DFT results

Compound  Space group  Case  Functional  Remark  Density of states within about 0.2 eV of the Fermi level [states/eV per atom]
CoAuSi2 (100) surface  Pmn21, no. 31  3.5 Å thick film  DFT (PBEsol)  doubtful  0.367